At the r2SCAN+rVV10 level, a (100)-oriented orthorhombic GeMgN2 surface [Pna2_1, No. 33] shows an ionization potential of 5.01 eV.
At the r2SCAN level, a (11-1)-oriented alpha-O7V2Zn2 surface shows an ionization potential of 7.59 eV.
At the r2SCAN+rVV10 level, a (011)-oriented Rb5Se4Tl surface [Pmmn, No. 59] shows an ionization potential of 3.81 eV.
According to r2SCAN+rVV10, a (100)-oriented Se2Te surface [C2, No. 5] has an ionization potential of 5.29 eV.
At the r2SCAN level, a (010)-oriented LiP3Si3 surface [Pmc2_1, No. 26] shows an ionization potential of 5.09 eV.
According to r2SCAN+rVV10, a (110)-oriented half-Heusler LiPZn surface has an ionization potential of 4.17 eV.
According to r2SCAN, a (100)-oriented AsCuS surface [Pbcn, No. 60] has an ionization potential of 4.57 eV.
According to r2SCAN, a (001)-oriented gamma-BH4Na surface has an ionization potential of 7.38 eV.